First-principles data

the fcc Ir(111) / 4 atomic planes of rock-salt TiC(001) / fcc Ir(111) junction, listed from the bottom up, matched at 16:11:16 surface cells, strained by up to 1.3%, each crystal's close-packed rows turned from the last one's by 4° then 4°, the two leads twinned by r2SCAN + Landauer transport (remark: this method missed its lab check on sharp joins of pure metals; an idealized interface; a lower structure may exist) => specific resistance 2.84 fΩ m², mean electron reflection probability 84.2 %, Landauer conductance per area 0.2970 ×10¹⁵ S/m²
Σ9 (110)/(-7-78)[1-10] asymmetric tilt grain boundary in bcc W by PBEsol + Landauer transport (remark: the same calculation in r2SCAN missed its lab check) => specific resistance 1.58 fΩ m², mean electron reflection probability (incident from the (110) grain) 57.8 %, mean electron reflection probability (incident from the (-7-78) grain) 60.1 %, Landauer conductance per area 0.3724 ×10¹⁵ S/m²
the Σ7 (321)[-111] symmetric tilt grain boundary in bcc Ta by PBEsol + Landauer transport (remark: the same calculation in r2SCAN missed its lab check) => specific resistance 0.651 fΩ m², mean electron reflection probability 53.5 %, Landauer conductance per area 0.8217 ×10¹⁵ S/m²
Al-terminated θ-CuAl2(110) / 4 atomic planes of bcc W(110) / Al-terminated θ-CuAl2(110) junction, listed from the bottom up, matched at 4:11:4 surface cells, strained by up to 3%, each crystal's close-packed rows turned from the last one's by 14° then 14° by LAK + Landauer transport (remark: the same calculation in r2SCAN missed its lab check on sharp joins of pure metals; an idealized interface; may not be converged; a lower structure may exist) => specific resistance 4.62 fΩ m², mean electron reflection probability 80.2 %, Landauer conductance per area 0.1736 ×10¹⁵ S/m²
rock-salt TiN(001) / C11b MoSi2(110) junction, listed from the bottom up, matched at 12:6 surface cells, strained by up to 2%, each crystal's close-packed rows turned from the last one's by 3° by r2SCAN + Landauer transport (remark: this method missed its lab check on sharp joins of pure metals; an idealized interface; sensitive to the cell, as the crystal has few channels) => specific resistance 8.19 fΩ m², mean electron reflection probability (incident from the lower TiN) 93.3 %, mean electron reflection probability (incident from the upper MoSi2) 30.9 %, Landauer conductance per area 0.07585 ×10¹⁵ S/m²
Σ83 (119)[1-10] symmetric tilt grain boundary in fcc Al by LAK + Landauer transport (remark: the same calculation in r2SCAN missed its lab check) => specific resistance 0.310 fΩ m², mean electron reflection probability 30.8 %, Landauer conductance per area 0.9942 ×10¹⁵ S/m²
fcc Ir(111) / ~10 Å melt-quenched Ta₃SiN₂ / fcc Ir(111) junction, the lowest in energy of 3 small samples, listed from the bottom up, close-packed rows parallel, the two leads aligned by LAK + Landauer transport (remark: the same calculation in r2SCAN missed its lab check on sharp joins of pure metals; a learned potential made the glass) => specific resistance 4.94 fΩ m², mean electron reflection probability 90.2 %, Landauer conductance per area 0.1827 ×10¹⁵ S/m²
interface of hexagonal close-packed ruthenium (0001) with face-centered cubic rhodium (111), listed from the bottom up, strained by up to 0.3%, each crystal's close-packed rows turned from the last one's by 22° by r2SCAN + Landauer transport (remark: this method missed its lab check; an idealized interface; it has moments that may be an artifact) => specific resistance 0.557 fΩ m², mean electron reflection probability (incident from the lower Ru) 45.2 %, mean electron reflection probability (incident from the upper Rh) 57.9 %, Landauer conductance per area 0.9257 ×10¹⁵ S/m²
bcc W(110) / D022 Al3Ti(112) junction, listed from the bottom up, matched at 12:3 surface cells, strained by up to 1.1%, close-packed rows parallel by PBEsol with spin–orbit coupling + Landauer transport (remark: the same calculation in r2SCAN missed its lab check on sharp joins of pure metals; an idealized interface) => specific resistance 2.25 fΩ m², mean electron reflection probability (incident from the lower W) 66.2 %, mean electron reflection probability (incident from the upper Al3Ti) 49.7 %, Landauer conductance per area 0.2577 ×10¹⁵ S/m²
the Σ37 (750)[001] symmetric tilt grain boundary in bcc Mo by r2SCAN + Landauer transport (remark: this method missed its lab check) => specific resistance 0.640 fΩ m², mean electron reflection probability 43.1 %, Landauer conductance per area 0.6735 ×10¹⁵ S/m²
bcc Mo(001) / 4 atomic planes of rock-salt TiN(001) / bcc Mo(001) junction, listed from the bottom up, strained by up to 2.6%, close-packed rows parallel by r2SCAN + Landauer transport (remark: this method missed its lab check on sharp joins of pure metals; an idealized interface; it has moments that may be an artifact) => specific resistance 5.95 fΩ m², mean electron reflection probability 88.3 %, Landauer conductance per area 0.1483 ×10¹⁵ S/m²
the (20-21)[1-210] symmetric tilt grain boundary in hcp Re by PBEsol with spin–orbit coupling + Landauer transport (remark: the same calculation in r2SCAN missed its lab check) => specific resistance 1.10 fΩ m², mean electron reflection probability 51.3 %, Landauer conductance per area 0.4678 ×10¹⁵ S/m²
hcp Ru(0001) / L12 Al3Lu(111) junction, listed from the bottom up, matched at 13:3 surface cells, strained by up to 2.3%, each crystal's close-packed rows turned from the last one's by 16° by PBEsol + Landauer transport (remark: the same calculation in r2SCAN missed its lab check on sharp joins of pure metals; an idealized interface) => specific resistance 1.59 fΩ m², mean electron reflection probability (incident from the lower Ru) 78.2 %, mean electron reflection probability (incident from the upper Al3Lu) 36.4 %, Landauer conductance per area 0.3611 ×10¹⁵ S/m²
hcp ruthenium(0001) / CsCl-structured IrAl(110), listed from the bottom up, matched at 10:5 surface cells, strained by up to 2.4%, close-packed rows parallel by LAK + Landauer transport (remark: the same calculation in r2SCAN missed its lab check on sharp joins of pure metals; an idealized interface) => specific resistance 8.34 fΩ m², mean electron reflection probability (incident from the lower Ru) 94.3 %, mean electron reflection probability (incident from the upper IrAl) 66.0 %, Landauer conductance per area 0.09614 ×10¹⁵ S/m²
the antiphase boundary on (0 1 1) with displacement vector 1/2[1 0 0] in fluorite AuAl2 by r2SCAN + Landauer transport (remark: this method missed its lab check on pure metals' clean boundaries) => specific resistance 0.630 fΩ m², mean electron reflection probability 31.1 %, Landauer conductance per area 0.4934 ×10¹⁵ S/m²
Σ3 (112)[1-10] symmetric tilt grain boundary in fluorite NiSi2 by PBEsol + Landauer transport (remark: the same calculation in r2SCAN missed its lab check on pure metals' clean boundaries) => specific resistance 1.80 fΩ m², mean electron reflection probability 51.8 %, Landauer conductance per area 0.2881 ×10¹⁵ S/m²
RhSi grain boundary (MnP structure type, asymmetric, 41°, planes (1 -1 3)/(-2 -3 4)) by r2SCAN + Landauer transport (remark: this method missed its lab check on pure metals' clean boundaries; may not be converged) => specific resistance 4.28 fΩ m², mean electron reflection probability (incident from the (1 -1 3) grain) 56.7 %, mean electron reflection probability (incident from the (-2 -3 4) grain) 61.8 %, Landauer conductance per area 0.1385 ×10¹⁵ S/m²
[1-100] symmetric tilt grain boundary with boundary plane (22-45) in hcp Zr by PBEsol + Landauer transport (remark: the same calculation in r2SCAN missed its lab check; may depend on the cell's size) => specific resistance 3.19 fΩ m², mean electron reflection probability 64.3 %, Landauer conductance per area 0.2013 ×10¹⁵ S/m²
the Σ35 (513)[11-2] symmetric tilt grain boundary in rock-salt HfN by LAK + Landauer transport (remark: the same calculation in r2SCAN missed its lab check on pure metals' clean boundaries) => specific resistance 1.01 fΩ m², mean electron reflection probability 53.4 %, Landauer conductance per area 0.5303 ×10¹⁵ S/m²
hcp Ru(0001) / 3.5 Cl atoms nm⁻² / hcp Ru(0001), listed from the bottom up, close-packed rows parallel by LAK + Landauer transport (remark: the same calculation in r2SCAN missed its lab check on sharp joins of pure metals; an idealized interface; a lower structure may exist) => specific resistance 0.396 fΩ m², mean electron reflection probability 40.3 %, Landauer conductance per area 1.019 ×10¹⁵ S/m²
asymmetric 43.2° grain boundary (5 -8 4)/(-10 -2 1) (Σ35) in L12 Ni3Si by r2SCAN + Landauer transport (remark: this method missed its lab check on pure metals' clean boundaries; may depend on the cell's size; a form of nearly equal energy has another resistance; without spin, though a magnetic state lies lower) => specific resistance 9.24 fΩ m², mean electron reflection probability (incident from the (5 -8 4) grain) 74.7 %, mean electron reflection probability (incident from the (-10 -2 1) grain) 72.9 %, Landauer conductance per area 0.07988 ×10¹⁵ S/m²
L12 Al3Sc(111) / CsCl-type IrAl(110) junction, listed from the bottom up, matched at 5:12 surface cells, strained by up to 1.8%, each crystal's close-packed rows turned from the last one's by 19° by r2SCAN + Landauer transport (remark: this method missed its lab check on sharp joins of pure metals; an idealized interface; a layer is distorted or partly rebuilt) => specific resistance 5.26 fΩ m², mean electron reflection probability (incident from the lower Al3Sc) 76.1 %, mean electron reflection probability (incident from the upper IrAl) 59.6 %, Landauer conductance per area 0.1290 ×10¹⁵ S/m²
Ir/ZrN/Ir trilayer of fcc Ir(111) and rock-salt ZrN(001), the ZrN being 4 atomic planes thick, listed from the bottom up, matched at 5:3:5 surface cells, strained by up to 1.8%, each crystal's close-packed rows turned from the last one's by 14° then 14°, the two leads aligned by PBEsol with spin–orbit coupling + Landauer transport (remark: the same calculation in r2SCAN missed its lab check on sharp joins of pure metals; an idealized interface) => specific resistance 19.7 fΩ m², mean electron reflection probability 97.3 %, Landauer conductance per area 0.04932 ×10¹⁵ S/m²
Σ51 (551)[1-10] symmetric tilt grain boundary in fcc Rh by LAK + Landauer transport (remark: the same calculation in r2SCAN missed its lab check) => specific resistance 0.400 fΩ m², mean electron reflection probability 48.2 %, Landauer conductance per area 1.207 ×10¹⁵ S/m²
the fcc Ir(111) / 4 atomic planes of hcp Re(0001) / fcc Ir(111) junction, listed from the bottom up, strained by up to 1%, close-packed rows parallel, the two leads aligned by PBEsol with spin–orbit coupling + Landauer transport (remark: the same calculation in r2SCAN missed its lab check on sharp joins of pure metals; an idealized interface) => specific resistance 1.27 fΩ m², mean electron reflection probability 69.5 %, Landauer conductance per area 0.5486 ×10¹⁵ S/m²
the Ir2Si-terminated MnP-type IrSi(101) / 7 atomic planes of N-terminated rock-salt TiN(111) / Ir2Si-terminated MnP-type IrSi(101) junction, listed from the bottom up, matched at 4:14:4 surface cells, strained by up to 1.5%, each crystal's close-packed rows turned from the last one's by 9° then 9°, the two leads aligned by PBEsol with spin–orbit coupling + Landauer transport (remark: the same calculation in r2SCAN missed its lab check on sharp joins of pure metals; an idealized interface; may not be converged) => specific resistance 10.2 fΩ m², mean electron reflection probability 71.7 %, Landauer conductance per area 0.07051 ×10¹⁵ S/m²
W/W₂C/W trilayer of bcc W(110) and approximately 10 Å of W₂C quenched from the melt, the lowest in energy of 3 small samples, listed from the bottom up, close-packed rows parallel by PBEsol + Landauer transport (remark: the same calculation in r2SCAN missed its lab check on sharp joins of pure metals; a learned potential made the glass; the film has reacted with the leads) => specific resistance 2.85 fΩ m², mean electron reflection probability 71.7 %, Landauer conductance per area 0.2518 ×10¹⁵ S/m²
interface between two Si-terminated fluorite CoSi₂(111) slabs with 3.3 interfacial F atoms per nm², listed from the bottom up, close-packed rows parallel, the two leads aligned by LAK + Landauer transport (remark: the same calculation in r2SCAN missed its lab check on sharp joins of pure metals; an idealized interface; may not be converged) => specific resistance 1.30 fΩ m², mean electron reflection probability 51.6 %, Landauer conductance per area 0.3979 ×10¹⁵ S/m²
the Σ25 (710)[001] symmetric tilt grain boundary in fcc Ir by LAK + Landauer transport (remark: the same calculation in r2SCAN missed its lab check) => specific resistance 0.451 fΩ m², mean electron reflection probability 47.5 %, Landauer conductance per area 1.053 ×10¹⁵ S/m²
asymmetric (-7 -4 5)/(1 -2 1) interface between θ-CuAl₂ grains misoriented by 90° by PBEsol + Landauer transport (remark: the same calculation in r2SCAN missed its lab check on pure metals' clean boundaries) => specific resistance 0.781 fΩ m², mean electron reflection probability (incident from the (-7 -4 5) grain) 44.1 %, mean electron reflection probability (incident from the (1 -2 1) grain) 43.1 %, Landauer conductance per area 0.5582 ×10¹⁵ S/m²
fcc Cu(111) / Zr-terminated P6/mmm Zr4Al3(10-10) junction, listed from the bottom up, matched at 15:3 surface cells, strained by up to 2.5%, each crystal's close-packed rows turned from the last one's by 16° by r2SCAN + Landauer transport (remark: this method missed its lab check on sharp joins of pure metals; an idealized interface) => specific resistance 2.58 fΩ m², mean electron reflection probability (incident from the lower Cu) 79.8 %, mean electron reflection probability (incident from the upper Zr4Al3) 36.4 %, Landauer conductance per area 0.2249 ×10¹⁵ S/m²
junction of two Cu3Au-type Al₃Sc(111) electrodes separated by a layer of O with an areal density of 27.7 atoms nm⁻², listed from the bottom up, close-packed rows parallel, the two leads aligned by r2SCAN + Landauer transport (remark: this method missed its lab check on sharp joins of pure metals; an idealized interface; tunneling, so only an order of magnitude; a lower structure may exist) => specific resistance 280 fΩ m², mean electron reflection probability 99.4 %, Landauer conductance per area 0.003543 ×10¹⁵ S/m²